We ran r²SCAN+U+rVV10 on LiTl2MnBr6 (space group P2_1/c, monoclinic) and found that its average Bader charge of Li is 0.91 e, its average Bader charge of Tl is 0.72 e, its average Bader charge of Mn is 1.43 e and its average Bader charge of Br is -0.63 e.
We ran DFT (r2SCAN) on YZrAu4 (space group P4/mmm, tetragonal) and found that its average Bader charge of Y is 1.80 e, its average Bader charge of Zr is 1.83 e and its average Bader charge of Au is -0.91 e.